Simulation summary

r2SCAN with semicore states run on a-In–Ga–Zn–O with cation ratio In:Ga:Zn = 3:1:2, O atom (bonded to 2 Ga and 2 Zn at 1.87 to 2.14 Å), defect-free, melt-quenched sample 5 (remark: such values missed their lab check; a learned potential made the glass) finished: ¹⁷O quadrupolar coupling constant C_Q = 3.40 MHz
scalar-relativistic ωB97M-V run on isolated neutral Nb–Sn atom pair, lowest-lying state found, central collision (b = 0), energy in the centre-of-mass frame (remark: not checked against measurements) finished: minimum approach distance at an energy of 1000 eV = 0.701 Å, minimum approach distance at an energy of 3000 eV = 0.4975 Å
HSE06 on r2SCAN+rVV10 geometries run on wurtzite AlN with 18.8% Zn on the cation sublattice compensated by V_N on 6.25% of N sites, cell relaxed to zero stress, single Al39Zn9N45 SQS, lowest-energy polarization inversion path found with no imposed uniformity, 48 f.u. (remark: not checked against measurements) finished: energy barrier for polarization reversal = 71.1 meV per formula unit
r²SCAN run on ZnO (P63mc) with Si on 2.08% of the Zn sites (8.8×10²⁰ cm⁻³), periodic array of neutral dopants, at the undoped r2SCAN lattice, no spin-orbit coupling (remark: not checked against measurements) finished: Fermi energy referenced to the CBM (RBA, dopant-free host, same electron density) = 1.471 eV, rigid-band DOS at EF of the host at the same n-type carrier concentration = 2.6e+21 per eV per cm³
HSE06 ΔSCF on r2SCAN geometries run on zinc-blende GaP [F-43m], vacancy of P, charge -1, atom: P with 4 Ga at 2.35 to 2.38 Å, 3.9 Å from the defect (remark: such values missed their lab check, which had only other elements) finished: P 2p XPS chemical shift relative to the defect-free host = -0.45 eV
HSE06//r2SCAN+rVV10 run on GaN(0001), with OH on three in four of the top Ga atoms and H2O on the rest, after adsorbing 3.8 HF per nm², 1.05 nm² cell (remark: a rebuilt layer, which a real surface needn't reach; the polar slab has an unscreened field; the starting surface has a lower form) finished: E_VBM − E_vac for the upper half of the slab = -7.54 eV, E_LUMO − E_vac for the upper half of the slab = -3.58 eV
harmonic transition-state theory on RPBE//rev-vdW-DF2 run on reaction Cu(Me-amd)* + O* → Cu(CH3NC(CH3)NCH2)* + OH* on Cu(111), Me-amd: N,N'-dimethylacetamidinate finished: log10(kf/s⁻¹) at 200 °C, per site at unit coverages = 6.3, log10(kf/s⁻¹) at 300 °C, per site at unit coverages = 7.5, log10(kf/s⁻¹) at 400 °C, per site at unit coverages = 8.3, log10 of the reverse rate coefficient in s⁻¹ per surface site at 300 °C, for unit coverages of the reacting species = 5.5
transition-state theory on r2SCAN+rVV10 run on Si(111) capped by a monolayer of F, one on each topmost Si, etch step F2(g) → F (on a further Si) + F (on its neighbour Si and a further Si), with the surface's Si-Si parted (the first reaction of F2 near the Si-Si back bond of (*Si)3SiF), periodic surface cell, 1.15 nm² in area (remark: this method missed its lab check on barriers; another bond may react more easily) finished: log10 of the reaction rate per free site (s⁻¹) from the gas at 1 Torr and 25 °C = 1.3, log10 of the reaction rate per free site (s⁻¹) from the gas at 1 Torr and 250 °C = 2.1, log10 of the reaction rate per free site (s⁻¹) from the gas at 1 Torr and 600 °C = 2.7, log10 of the rate constant (s⁻¹) from the adsorbed state at 25 °C = 8.7